DFT results

BaMnRhAsP in C222_1; PBEsol+DMFT; computed band gap: 0.00 eV
Y6ZnSe5(010) surface in C2/m, 18.2 Å slab; DFT (PBEsol); density of states within about 0.2 eV of the Fermi level: 0.415 states/eV per atom
Cs2PdS2(010) surface in Immm, 18.4 Å slab; DFT (PBEsol); ionization energy: 3.74 eV
L12 TiAl3 in Pm-3m, Au substituting for Al, 1 in 24; optB88-vdW (remark: doubtful: it includes the strain energy of another functional's geometry); substitution energy: -1.01 eV
BeTl2SiTe4 in I-42m; r2SCAN meta-GGA; volume: 30.2 Å³ per atom
VRh3 in Pm-3m, indium-for-vanadium substitution, 1/8 substitution; vdW-DF-cx (remark: doubtful: it includes the strain energy of another functional's geometry); substitution energy: 0.93 eV
TlHBr2, (100)-oriented slab, ~7 Å thick, indexed on the ordered crystal's axes, outermost Br replaced by Cl; r2SCAN meta-GGA; electron affinity: 3.10 eV
CsRhSe2 in R-3m; PBEsol+DMFT; largest lasting moment of a d shell in the paramagnet: 0.000 μB; largest instantaneous moment of a d shell: 1.173 μB
Co2NiCu3Al6 in Cm, zinc-for-copper substitution (site 2 of 3), 1/9 substitution; DFT (PBEsol); density of states within about 0.4 eV of the Fermi level: 0.358 states/eV per atom; spin polarisation near the Fermi level: -2.01 %; largest spin moment on one atom: 0.135 μB
CaAl2Te4 in Cccm, bismuth-for-tellurium substitution (site 2 of 2), 1/16 substitution; r2SCAN meta-GGA; net spin moment of the cell: 1 μB; largest spin moment on one atom: 0.292 μB
A15 niobium-germanium, zinc-for-germanium substitution, 1/8 substitution; r2SCAN meta-GGA; density of states within about 0.4 eV of the Fermi level: 1.071 states/eV per atom
Sr10Si10O in C2/m, calcium-for-strontium substitution (14-fold site), 1/20 substitution; r2SCAN+D3(BJ)+SOC; density of states within about 0.4 eV of the Fermi level: 0.283 states/eV per atom